[r²SCAN] SnC (R-3m): a-axis length = 3.555 angstrom, c-axis length = 18.28 angstrom, calculated density = 6.507 g/cm3, avg. NN distance rNN = 1.888 angstrom, smallest interatomic separation = 1.558 angstrom
[PET-OMat-S (machine-learned potential)] Ca2Pd2In3 (C2/m), (100) surface plane, film 9.5 angstroms in thickness: surface energy γ = 0.7 J m⁻²
[HSE06] Mg3RhCu2In3 (P-62m), (10-10) surface, 6.6 Å film (remark: doubtful): workfunction = 4.1 eV
[r2SCAN+D3(BJ)] Mg2RuH4 (Cmcm), Li_Mg center, substituted fraction x = 1/16: substitutional energy = 1.0 eV
[r2SCAN+D3(BJ)-ATM] Ag5Al2 (I4/mmm): volume = 16 A^3/atom
[GGA-PBEsol] C40 TiSi2 (P6222): N(E) within ~0.4 eV of EF = 0.426 states/eV per atom
[PET-OMat-S+D3(BJ) (machine-learned potential)] ordered Hg0.2Zn0.8Se0.2S0.6Te0.2 (Pm): volume = 23 A^3/atom
[r²SCAN] L11 PtCu (R-3m), Sn_Pt center, doped with 12.5% tin: a-axis length = 2.735 angstrom, c-axis length = 12.89 angstrom, average distance from the dopant site to its 12 nearest neighbors = 2.720 angstrom, relative change in volume per atom = 2.244 %
[AM05] NiAs-type SnCu (P63/mmc), Pt_Sn center, substituted fraction x = 1/16: N(E) within ~0.4 eV of EF = 0.351 states/eV per atom
[GGA-PBEsol] ordered Ga0.6Al0.4As0.8Sb0.2 (Cm), (010) surface plane, film 4.1 angstroms in thickness: surface energy γ = 0.6 J m⁻²
[r²SCAN] Ta3V2C5 (R-3m), v_Ta^0 center (site 1 of 2), pure-element reservoirs, 40-atom supercell: energy of formation = 3.9 eV
[GGA-PBEsol] MnFe4Ni (Amm2), (010) surface plane, film 5.7 angstroms in thickness: N(E) within ~0.2 eV of EF = 1.245 states/eV per atom, spin polarization ratio near the Fermi energy = -18.24 %, maximum local spin moment = 3.791 μ_B
[OFR2] Nb2Pt3S8Se2 (P-3m1), Bi_Se center, substituted fraction x = 1/6 (remark: doubtful: it includes the strain energy of another functional's geometry): substitutional energy = 0.8 eV
[GGA-PBEsol] ordered Zr0.25Ti0.75Se2, V_Ti^0 center in a sheet, supercell of 36 atoms (remark: doubtful: the moment doesn't fit the electron count, so bands are partly filled on this k-mesh): cell spin magnetic moment = 1.5 μ_B, maximum local spin moment = 0.251 μ_B
[PET-OMAD-S (machine-learned potential)] ordered NaLuSe0.25S1.75 (R3m): volume = 22 A^3/atom
[rev-vdW-DF2] HfTiNiSi2 (I-4m2), Zr_Hf center, substituted fraction x = 1/5 (remark: doubtful: it includes the strain energy of another functional's geometry): substitutional energy = -0.3 eV
[r2SCAN+rVV10] MnTa2S4Se2 (P3m1), vanadium dopant on a Ta site (site 1 of 2), substituted fraction x = 1/8 (remark: not the ground state): a-axis length = 3.342 angstrom, c-axis length = 18.99 angstrom, average distance from the dopant site to its 6 nearest neighbors = 2.441 angstrom, relative change in volume per atom = -0.514 %
[GAM] ordered MoSi0.5Ge1.5 (Cm), V_Si^0 center, supercell of 36 atoms: N(E) within ~0.4 eV of EF = 0.381 states/eV per atom
[GGA-PBEsol] Ca2Nb2O7 (C2/m), (110) surface plane, film 5.5 angstroms in thickness: surface energy γ = 0.8 J m⁻²
[GAM] LaYMg4Cd2 (P4/mmm): ΔEf = -0.1 eV per atom
[r²SCAN] Cu3AsS4 (P-43m), Li_Cu center, substituted fraction x = 1/12: N(E) within ~0.4 eV of EF = 0.332 states/eV per atom
[GGA-PBEsol] PrCuSb2 (P4/nmm), (100) surface plane, film 4.3 angstroms in thickness: avg. NN distance rNN = 2.758 angstrom, distance between the top and bottom atomic planes of the slab = 3.214 angstrom, smallest interatomic separation = 2.569 angstrom
[r2SCAN+D3(BJ)] In2AlAs3 (P1), Zn_In center (site 1 of 4), substituted fraction x = 1/12 (remark: doubtful: it includes the strain energy of another functional's geometry): substitutional energy = 0.7 eV
[SG4] Hf3ZrRh4Cu4Zn4 (I222): calculated VBM–CBM gap = 0.0 eV